Calculated properties

Q: What does GGA-PBEsol give for Co incorporated on the Al sublattice (Co<sub>Al</sub>) (12-fold site) in φ-Mn<sub>3</sub>Al<sub>10</sub> (sublattice concentration 1/20)?
A: The a-axis length is 7.390 angstrom, the lattice parameter c is 7.771 angstrom, the avg. dopant–NN distance (12 neighbors) is 2.489 angstrom and the relative change in mean atomic volume is -1.021 %.

Task: estimate the HSE06 hybrid DFT result for the (010) surface of orthorhombic Ag<sub>2</sub>NiGaF<sub>8</sub> in Cmmm, No. 65 (film 3.7 angstroms in thickness).
Answer: net magnetic moment μ 0.1 μ_B/atom